1. Ta4Ni9Cu3 [Pmm2]: r2SCAN ρλ product along the least favorable axis 18.1 ×10⁻¹⁶ Ω m²
2. ZrNiAs [P63/mmc]: r2SCAN reflection dip wavelength λ_dip 500 nm, reflectance at the dip 42 %
3. WMo2Cl12 [P-31m]: HSE06 calculated band gap 1.6 eV
4. MgHfN2 [Pnma]: r2SCAN elastic constant C44 143 GPa, elastic constant C55 39.5 GPa, elastic constant C66 135 GPa
5. Sr4Pt3Ga [Pmm2]: r2SCAN ε″ (interband, 3 eV) 7.5, ε″ (interband, 5 eV) 4.1
6. KPaPuS4 [Imma]: r2SCAN+rVV10 K 3p orbital occupancy per atom 6.0, K 3p-band center vs. VBM (occupied states) -14.52 eV, Pa 6d orbital occupancy per atom 2.3, Pa 5f orbital occupancy per atom 1.8, Pa 5f-band center vs. VBM (occupied states) -1.32 eV, Pu 6d orbital occupancy per atom 1.9
7. Rb2MgCdCl6 [R-3m]: r2SCAN+rVV10 Rb 4p orbital occupancy per atom 6.0, Rb 4p-band center vs. VBM (occupied states) -8.63 eV, Cd 4d orbital occupancy per atom 10, Cd 4d-band center vs. VBM (occupied states) -6.53 eV, Cl 3p orbital occupancy per atom 5.7, Cl 3p-band center vs. VBM (occupied states) -1.23 eV
8. SnIrSe4 [C2/m]: r2SCAN+rVV10 DOS(EF) (with SOC) 0.59 per eV per atom
9. Ra2UTiO6 [I4/mmm]: HSE06 calculated band gap 2.2 eV
10. Sc4GaSbO [Cmcm]: r2SCAN DOS at the Fermi level 0.57 per eV per atom
11. La3As2Se [P-3m1]: r2SCAN+rVV10 unscreened free-electron (Drude) plasma energy 3.56 eV, minimum principal-axis bare plasma energy ħω_p,min 3.28 eV, energy of the lowest plasmon mode 1.20 eV, transparency window width above the plasmon energy 0.54 eV, solar-weighted absorptance of an optically thick sample 64 %, T_lum (film thickness 10 nm) 52 %
12. LiPaNSe [R-3m]: r2SCAN separation of the two highest valence bands in the VBM spin channel 2.19 eV
13. YbAuBi [P63mc]: r2SCAN+rVV10 Yb 5d PDOS at EF (states/eV/Yb atom) 0.20, Yb 4f PDOS at EF (states/eV/Yb atom) 0.17, Au 5d PDOS at EF (states/eV/Au atom) 0.039, Bi 6s PDOS at EF (states/eV/Bi atom) 0.036, Bi 6p PDOS at EF (states/eV/Bi atom) 0.12
14. Fe2NiPt3 [Cmmm]: r2SCAN elastic constant C11 299 GPa, elastic constant C12 168 GPa, elastic constant C13 194 GPa, elastic constant C22 303 GPa, elastic constant C23 191 GPa, elastic constant C33 295 GPa
15. Zn7Ga [I4/mmm]: r2SCAN gallium electric field gradient (Vzz) 0.77 ×10²¹ V/m², EFG asymmetry (Ga) 0.00, Ga NQCC (absolute value) 3.18 MHz, Ga NQR frequency ν_NQR (highest line) 1.59 MHz
16. BiMnPa2O8 [I-4]: r2SCAN Bi 6s orbital occupancy per atom 1.8, Bi 6s-band center vs. VBM (occupied states) -8.23 eV, Bi 6p orbital occupancy per atom 1.1, Bi 6p-band center vs. VBM (occupied states) -4.89 eV, Mn 3d orbital occupancy per atom 4.9, Mn 3d-band center vs. VBM (occupied states) -2.76 eV